DFT results

InKClF3 (space group No. 63) by r2SCAN+rVV10 => vertical energy spacing from the valence band edge to the next band below 0.01 eV, minimum CB to CB+1 separation ΔE_min around the CBM 1.51 eV, minimum energy spacing between the highest and second-highest valence bands near the band edge 0.00 eV, energy separation between the CBM and the opposite-spin conduction band edge 0.00 eV, energy separation between the VBM and the opposite-spin valence band edge 0.00 eV
Cs3BrCl2 (space group No. 123) by r2SCAN+rVV10 => self-trapping energy of the hole polaron 0.84 eV, self-trapped hole level depth 2.37 eV
La2Ir2Ga (space group Cmce) by DFT (r2SCAN) => formation enthalpy -0.82 eV atom⁻¹
aluminum-doped 4H-SiC with a doping concentration of 10^18.8 cm⁻³, grown at 2200 °C, an anion share of 0.9 and a hydrogen pressure of 10^−1 bar by r2SCAN (remark: hydrogen from H2 or its compound with the anion, whichever gives it the lower chemical potential) => log10 p (cm^-3) 18.08, acceptor ionisation energy 0.160 eV, supersaturation expressed as a chemical potential difference -1.55 eV
AcSBr (space group No. 166) by r2SCAN+rVV10 => theoretical band-gap energy 3.58 eV
LaNBr (space group No. 12) by r2SCAN+D4 => theoretical band-gap energy 0.82 eV
Cr2ThSi2 (space group No. 139) by DFT (PBE) => formation enthalpy -0.47 eV atom⁻¹
Sn3PtBa (space group No. 107) by DFT (r2SCAN) => formation enthalpy -0.73 eV atom⁻¹
LaIrAl (space group Pnma) by DFT (r2SCAN) => formation enthalpy -0.89 eV atom⁻¹
La2TeF4 (space group R-3m) by DFT (r2SCAN) => average volume per atom 18.1 Å³/atom
HgPb2O2Cl2 (space group No. 12) by DFT (r2SCAN) => optical dielectric constant calculated with r2SCAN 4.96
HfO2: the (−111) surface of monoclinic HfO2 with 1 C, 1 O and 2 H added, structure 0e0fc9 by PBEsol => E_rel (start = 0) -2.73 eV
Ga5Co2Pr (space group No. 71) by DFT (r2SCAN) (remark: 4f levels left out) => theoretical band-gap energy 0.00 eV
PbI2 (space group No. 129) by r2SCAN+rVV10 => density ρ 6.65 g cm⁻³, signed distance to the hull of all other phases (positive above) 145 meV atom⁻¹, E_coh 2.59 eV atom⁻¹ [expt.: PbI2 (P-3m1): cohesive energy = 2.02 eV per atom (heats of formation); PbI2 (hexagonal, layered, P-3m1): density = 6.2 g/cm³]
RbTaB2O6 (space group No. 166) by DFT (r2SCAN) => self-trapping energy of the hole polaron 0.41 eV, self-trapped hole level depth 1.69 eV
BiTlBrCl5 (space group No. 12), (100) facet by vdW-DF3-opt2 => E_surf 0.10 J/m²